{"formula": "monoclinic SrTiVO5", "sg": "C2/c", "case": "neutral Ti antisite on the vanadium site, 32 atoms per supercell", "xc": "PBEsol+DMFT", "maximum long-time d-shell magnetic moment in the paramagnetic phase [Bohr magnetons]": 0.930, "largest instantaneous d-electron local moment [Bohr magnetons]": 1.574}